First-principles data

crystal; space group; case; method; volume [Å³ per atom]
Hf2NbSe3Te3; P3m1, #156; -; r2SCAN+rVV10; 27
Fe6Al2PN; C2/m, #12; -; PET-OMat-S (machine-learned potential); 12
NiIr2Si2; P-3m1, #164; -; PET-OMat-S (machine-learned potential); 14
Sc4Pt2PdNi; R-3m; at 12 GPa; PBEsol; 16